crystal, case, functional, remark, result
bare W(110), "MoCl5 adsorbed on a full inhibitor layer of methanesulfonic acid (bound by MeSO3H → CH3SO3* + ½ H2; 6.1 per nm²), 1.48 nm² cell, gas at 10 Pa", transition-state theory on r2SCAN+rVV10, "not checked against measurements; each molecule is taken to wait as the bound ion; the adsorbed precursor is ionized, so this holds only at about one per cell; with estimated vibrations", "log₁₀ of the equilibrium fractional surface coverage of the undissociated molecule at 400 °C, reactions excluded 0.0"
amorphous Si3N4 with 4.3×10¹⁴ cm⁻² NH2 and 4.3×10¹⁴ cm⁻² NH, "HfCl4 adsorbed on a full inhibitor layer of pivalic acid (bound by tBuCOOH + NH2* → C5H9O2* + NH3; 3.4 per nm²), 1.16 nm² cell, gas at 10 Pa", transition-state theory on r2SCAN+rVV10, not checked against measurements; one patch of a glass that a learned potential made; the slab has a lower form; with estimated vibrations, "log₁₀ of the equilibrium fractional surface coverage of the undissociated molecule at 250 °C, reactions excluded -9.8"